DFT results

We ran LDA on Pd6NiIn5(001) surface [Immm, no. 71] (d_slab = 12.9 Å) (remark: doubtful: it includes the strain energy of another functional's geometry) and found that its surface formation energy is 1.1 J/m^2.
We ran SG4 on TiNb5(100) surface [Cmmm, no. 65] (d_slab = 9.2 Å) (remark: doubtful: it includes the strain energy of another functional's geometry) and found that its surface formation energy is 2.3 J/m^2.
When Mg2AuGaSe4(100) surface [I-42m, no. 121] (d_slab = 8.9 Å) is calculated with HSE06, the surface formation energy is 0.6 J/m^2.
We ran r2SCAN on Mn3B4(100) surface [Immm, no. 71] (d_slab = 7.3 Å) (remark: doubtful) and found that its surface formation energy is 2.9 J/m^2.
We ran PBEsol on Co3CuAl4(110) surface [P4/mmm, no. 123] (d_slab = 10.0 Å) and found that its surface formation energy is 2.2 J/m^2.
When CaSn2S3(110) surface [I4/mmm, no. 139] (d_slab = 5.7 Å) is calculated with HSEsol (remark: doubtful: it includes the strain energy of another functional's geometry), the surface formation energy is 0.2 J/m^2.
We ran GAM on the (100) surface of ZrIrP [Pnma] (16.2 Å film) (remark: doubtful: it includes the strain energy of another functional's geometry) and found that its surface formation energy is 2.5 J/m^2.
We ran PET-OMat-S (machine-learned potential) on the (110) surface of ZrGe [Pnma] (3.4 Å film) and found that its surface formation energy is 1.5 J/m^2.
When CoPdAs6(110) surface [C2/m, no. 12] (d_slab = 8.9 Å) is calculated with PBEsol, the surface formation energy is 1.0 J/m^2.
We ran SevenNet-l3i5 (machine-learned potential) on SrMgTiPt2(100) surface [I-4m2, no. 119] (d_slab = 8.5 Å) and found that its surface formation energy is 0.9 J/m^2.
When Cs2BiF6(111) surface [Fm-3m, no. 225] (d_slab = 16.1 Å) is calculated with HSEsol (remark: doubtful: it includes the strain energy of another functional's geometry), the surface formation energy is 0.0 J/m^2.
We ran PET-OMat-S (machine-learned potential) on CoAuIn3(11-20) surface [P3m1, no. 156] (d_slab = 9.0 Å) and found that its surface formation energy is 0.6 J/m^2.
When Mn4RhCo3(100) surface [I4/mmm, no. 139] (d_slab = 6.1 Å) is calculated with PBEsol, the surface formation energy is 2.6 J/m^2.
When Fe3N2(001) surface [Pnma, no. 62] (d_slab = 22.0 Å) is calculated with AM05 (remark: doubtful: it includes the strain energy of another functional's geometry), the surface formation energy is 2.3 J/m^2.
When the (10-10) surface of Co3AuSn2 [P-3m1] (7.5 Å film) is calculated with LDA (remark: doubtful: it includes the strain energy of another functional's geometry), the surface formation energy is 2.1 J/m^2.
When Sc4GeS3(100) surface [I4/mmm, no. 139] (d_slab = 10.5 Å) is calculated with PBEsol, the surface formation energy is 0.7 J/m^2.
When ordered PbSe0.5Te0.5(100) surface [Pmn2_1, no. 31] (d_slab = 9.1 Å) is calculated with SevenNet-l3i5 (machine-learned potential), the surface formation energy is 0.2 J/m^2.
When Fe2PtPdNi2(110) surface [P4/mmm, no. 123] (d_slab = 11.1 Å) is calculated with PBEsol, the surface formation energy is 2.2 J/m^2.
When Zr2Si(100) surface [I4/mmm, no. 139] (d_slab = 3.9 Å) is calculated with PET-MAD-S 1.6 (machine-learned potential), the surface formation energy is 1.8 J/m^2.
When ThPtIn(10-10) surface [P-62m, no. 189] (d_slab = 19.5 Å) is calculated with PET-OMat-S (machine-learned potential), the surface formation energy is 1.2 J/m^2.
When Sc2RhGa3(10-10) surface [P6_3/mmc, no. 194] (d_slab = 4.5 Å) is calculated with r2SCAN, the surface formation energy is 1.4 J/m^2.
We ran OFR2 on CaHfNi2(110) surface [P4/mmm, no. 123] (d_slab = 6.8 Å) (remark: doubtful: it includes the strain energy of another functional's geometry) and found that its surface formation energy is 1.3 J/m^2.
When La4CoCl5(010) surface [C2/m, no. 12] (d_slab = 8.7 Å) is calculated with r2SCAN, the surface formation energy is 0.6 J/m^2.
When BaHg2(110) surface [Imma, no. 74] (d_slab = 10.8 Å) is calculated with LDA (remark: doubtful: it includes the strain energy of another functional's geometry), the surface formation energy is 0.7 J/m^2.